Compound	Space group	System	Method	Remark	Result
tetragonal CuIn3P2S2	P-4m2	-	r2SCAN	-	unit-cell parameter a 4.082 Å; c lattice constant 11.26 Å; calculated density 4.725 g/cm³; mean NN distance 2.458 Å
tetragonal BeH2	I-42d	-	HSE06	-	theoretical minimum direct energy gap 7.087 eV
orthorhombic Ba2SnS4	Ama2	-	MACE-MPA-0 (machine-learned potential)	-	Hill-averaged shear modulus G_H 12.20 GPa; Hill-averaged Young's modulus 31.80 GPa; largest normal-mode wavenumber at the simulation cell's Brillouin-zone center 328.1 1/cm; polycrystalline Poisson's ratio ν (Hill average) 0.303; longitudinal wave velocity of the polycrystalline aggregate 3.313 km/s; transverse sound velocity v_t of the polycrystalline aggregate 1.762 km/s
Mg2Zn2S3Te	Amm2	at 2 GPa	DD-r2SCANH	-	theoretical minimum direct energy gap 2.694 eV
orthorhombic Zr2RuSi2	Immm	-	HISS	-	near-Fermi-level density of states (DOS, window half-width ≈ 0.2 eV) 0.435 states/eV per atom
orthorhombic LaPd2Al	Pmmn	-	WC	doubtful	near-Fermi-level density of states (DOS, window half-width ≈ 0.2 eV) 0.530 states/eV per atom
In5As4Sb	Imm2	-	LDA	-	volume per atom 28.6 Å³/atom
hexagonal Nb4AlSiN2	P-6m2	-	rev-vdW-DF2	-	near-Fermi-level density of states (DOS, window half-width ≈ 0.2 eV) 0.399 states/eV per atom